[GGA-PBEsol] Ag5Al [Cmmm, No. 65], neutral point defect V_{Ag} (site 3 of 3), 36-atom cell: N(E) within ~0.4 eV of EF = 0.300 states/eV per atom
[BEEF-vdW] TaPt2SSe5 [Cm, No. 8]: N(E) within ~0.4 eV of EF = 0.457 states/eV per atom
[r²SCAN] Pt4NiCuAl9 [Cm, No. 8], neutral point defect V_{Al} (site 8 of 9), 45-atom cell: N(E) within ~0.4 eV of EF = 0.425 states/eV per atom
[GGA-PBEsol] Zr3N2 [C2/m, No. 12], point defect Hf_{Zr} (site 1 of 2), 1 in 21: N(E) within ~0.4 eV of EF = 0.447 states/eV per atom
[HSE] FePd2S2 [Ibam, No. 72]: N(E) within ~0.4 eV of EF = 0.260 states/eV per atom
[LDA] L12 VPd3: N(E) within ~0.4 eV of EF = 1.063 states/eV per atom, spin polarization around the Fermi energy = 72.03 %, largest local spin magnetic moment μ_spin = 1.210 μ_B
[BEEF-vdW] Ir2AuTe4 [Fd-3m, No. 227], point defect Br_{Te}, 1 in 32: N(E) within ~0.4 eV of EF = 0.366 states/eV per atom
[TM] Y3Ir2Pd [C2/m, No. 12], point defect Cd_{Pd}, 1 in 4: N(E) within ~0.4 eV of EF = 0.502 states/eV per atom
[r²SCAN] YMnCo4 [F-43m, No. 216], neutral point defect V_{Co}, 24-atom cell: N(E) within ~0.4 eV of EF = 0.751 states/eV per atom, spin polarization around the Fermi energy = -59.61 %, largest local spin magnetic moment μ_spin = 3.970 μ_B
[GGA-PBEsol] Sc3Ir2Ga3 [P31m, No. 157], neutral point defect Ir_{i}, 24-atom cell: N(E) within ~0.4 eV of EF = 0.628 states/eV per atom
[SOGGA] Mn [Fm-3m, No. 225], point defect Cr_{Mn}, 1 in 27: N(E) within ~0.4 eV of EF = 1.448 states/eV per atom
[LAK] Fe7InC2 [Fm-3m]: N(E) within ~0.4 eV of EF = 0.604 states/eV per atom, spin polarization around the Fermi energy = -61.21 %, largest local spin magnetic moment μ_spin = 3.226 μ_B
[GGA-PBEsol] Ir7Rh [Fm-3m, No. 225], neutral point defect V_{Rh}, 32-atom cell: N(E) within ~0.4 eV of EF = 1.041 states/eV per atom
[TM] AuCu2GaTe4 [I-42m], Cd substituting for Ga, 1 in 4: N(E) within ~0.4 eV of EF = 0.563 states/eV per atom
[vdW-DF2] HfZrC [P3m1, No. 156], point defect O_{C}, 1 in 9: N(E) within ~0.4 eV of EF = 0.822 states/eV per atom
[r²SCAN] Pd7Cu5 [C2/m, No. 12]: N(E) within ~0.4 eV of EF = 0.983 states/eV per atom